Simulation summary

Crystal	Symmetry	Case	Functional	r_min(H–Zr), charge state q = 0 [Å]	H off-site displacement, q = 0 [Å]
HZO	Cmmm, #65	H_O defect, Wyckoff 4g, CN = 1 (Hf) + 2 (Zr), ⟨d⟩ = 2.10 Å	r²SCAN	2.13	0.05